Calculated properties

Q: What does DFT (PBE) give for ordered In0.4Al0.6As (C2)?
A: The direction-averaged hole mass mh (harmonic mean) is 0.164 m_0.

Q: What does PBE+D2 give for rock-salt LiCl (+2.4% (110) biaxial strain, out-of-plane dimension fixed) (remark: doubtful)?
A: The direction-averaged hole mass mh (harmonic mean) is 1.163 m_0.